Calculated properties

Q: What does DFT (r2SCAN) give for Ti at the Σ11 (113)[1-10] symmetric tilt grain boundary in fcc Ir (substituting on the most open Ir site, one solute atom per 0.86 nm²) (remark: this method missed its lab check)?
A: The solute binding energy relative to a substitutional site in bulk Ir, negative if bound is 0.03 eV.